Simulation summary

r²SCAN+rVV10 run on HF/m-HfO2(-111) at a coverage of 1.5 HF per nm², starting from the clean surface, removal of one surface atom as H2O(g), 1.31 nm² cell (remark: not checked against measurements; an upper bound) finished: energy required for removal at the least strongly held site found, any ligands being taken from the surface = 2.42 eV
RPBE//r²SCAN+rVV10 run on Si(100)-(2×1), with one H on each dimer atom, after replacing 3.4 H per nm² by Cl, removal of one surface atom as SiCl2(g), 1.18 nm² cell (remark: not checked against measurements; an upper bound) finished: energy required for removal at the least strongly held site found, any ligands being taken from the surface = 4.28 eV
rev-vdW-DF2//r²SCAN+rVV10 run on α-cristobalite SiO2(101) with 4.9 single silanols per nm², after adsorbing 4.9 HCl per nm², removal of one surface atom as H2O(g), 1.63 nm² cell (remark: not checked against measurements; an upper bound) finished: energy required for removal at the least strongly held site found, any ligands being taken from the surface = 0.93 eV
r²SCAN+rVV10 run on copper (111) surface, bare before adsorption, with 4.6 × 10¹⁴ F atoms/cm² adsorbed, removal of one surface atom as CuF(g), 0.66 nm² cell (remark: not checked against measurements; an upper bound) finished: energy required for removal at the least strongly held site found, any ligands being taken from the surface = 4.50 eV
RPBE//r²SCAN+rVV10 run on aluminum (110) surface, bare before adsorption, with 8.9 × 10¹⁴ Cl atoms/cm² adsorbed, removal of one surface atom as AlCl2(g), 0.90 nm² cell (remark: not checked against measurements; a rebuilt layer, which a real surface needn't reach; an upper bound) finished: energy required for removal at the least strongly held site found, any ligands being taken from the surface = 1.87 eV
r²SCAN+rVV10 run on initially bare Si0.5Ge0.5(100), with buckled dimers (p(2×2)), after adsorbing 8.2 F per nm², removal of one surface atom as GeF4(g), 1.23 nm² cell (remark: not checked against measurements; a rebuilt layer, which a real surface needn't reach; an upper bound; one random arrangement of the alloy) finished: energy required for removal at the least strongly held site found, any ligands being taken from the surface = 6.18 eV
RPBE//r²SCAN+rVV10 run on rearranged form of amorphous InGaZnO4 with OH, after adsorbing 3.4 HF per nm², removal of one surface atom as InF3(g), 1.16 nm² cell (remark: not checked against measurements; a rebuilt layer, which a real surface needn't reach; an upper bound; one patch of a glass that a learned potential made) finished: energy required for removal at the least strongly held site found, any ligands being taken from the surface = 2.15 eV
r²SCAN+rVV10 run on initially clean Ge(100)-p(2×2) with buckled dimers after adsorption of 4.7 HBr molecules per nm², removal of one surface atom as GeBr4(g), 1.28 nm² cell (remark: not checked against measurements; a rebuilt layer, which a real surface needn't reach; an upper bound) finished: energy required for removal at the least strongly held site found, any ligands being taken from the surface = 4.07 eV